DFT results

Calculations on monoclinic Na2MoO2Se2 (C2/c) with hybrid DFT (HSE06) (remark: doubtful: it relaxed to a cell whose proportions differ from the given one's by over 8%) yield a computed band gap of 2.42 eV.
Calculations on LiAsF6 (C2/m) with TASK yield a computed band gap of 7.68 eV.
With hybrid DFT (HSE06), we obtain for Ti3Co2Cu (P-3m1) (remark: doubtful) a computed band gap of 0.00 eV.
In experiments on unstrained ZrSe3 (ZrSe3 type, P21/m), the optical gap is 1.25 eV. Calculations on monoclinic zirconium triselenide (P21/m) (-1% axial strain in the [010] direction) with HSE06+D3(BJ) yield a computed band gap of 0.57 eV.
In the lab, K2CdSnS4 (monoclinic) shows a band gap of 2.2 eV. Calculations on tetragonal K2CdSnS4 (I-42m) with DSH yield a computed band gap of 4.05 eV.
Calculations on rhombohedral RbB2NbO6 (R-3) with evGW0@r²SCAN yield a computed band gap of 4.64 eV.
With DFT-PBEsol, we obtain for orthorhombic YSc2GaN4 (Cmmm) a computed band gap of 0.42 eV.
Calculations on trigonal indium(I) selenide (P-3m1) ((11-20) plane strained biaxially by -0.5%) with DFT (r2SCAN) yield a computed band gap of 0.00 eV.
With DFT-PBEsol, we obtain for rhombohedral ordered AlP0.75As0.25 (R3m) (at 8 GPa) a computed band gap of 0.99 eV.
Calculations on hexagonal RbCsSc2Se4 (P-6m2) with GW (G0W0@PBEsol) yield a computed band gap of 2.75 eV.
As measured, GeTe (R3m) has an optical gap of 0.8 eV (crystalline, approximate absorption edge, probably Burstein-shifted above the true gap). Calculations on GeTe (Pmn21) with optB88-vdW yield a computed band gap of 0.66 eV.
With hybrid DFT (HSE06), we obtain for K4SiCN4 (C2/m) a computed band gap of 2.41 eV.
Calculations on Ti6ZnSi (Pm-3) with HSEsol yield a computed band gap of 0.00 eV.
Calculations on monoclinic ScSbO4 (C2/m) with DFT (r2SCAN) yield a computed band gap of 3.62 eV.
With PBE0-1/3, we obtain for changchengite (IrBiS) a computed band gap of 2.74 eV.
Calculations on Sn2SiS2Se4 (P3m1) (at 2 GPa) with HISS yield a computed band gap of 1.08 eV.
Calculations on MgZn5Te6 (Pmm2) with RS-DDH yield a computed band gap of 2.29 eV.
Calculations on orthorhombic Ni5Sb (Cmmm) with optB86b-vdW yield a computed band gap of 0.00 eV.
Calculations on Mo3ZrSe8 (P-3m1) with rVV10 yield a computed band gap of 0.00 eV.
Calculations on cubic MgCoSb (F-43m) with HISS yield a computed band gap of 0.00 eV.
With r²SCAN+SOC, we obtain for cubic Hf3ZrCN3 (Pm-3m) ((110) plane strained biaxially by +1.6%) a computed band gap of 0.00 eV.
Calculations on triclinic PtSe2I6 (P-1) with vdW-DF3-opt2 yield a computed band gap of 0.35 eV.
Calculations on trigonal TiZrC (P3m1) with hybrid DFT (HSE06) yield a computed band gap of 0.00 eV.
When unstrained NiMn (L1_0, P4/mmm) is measured, the band gap is 0 eV (a metal, no gap). Calculations on B2 NiMn (+4.5% axial strain in the [111] direction) with hybrid DFT (HSE06) yield a computed band gap of 0.00 eV.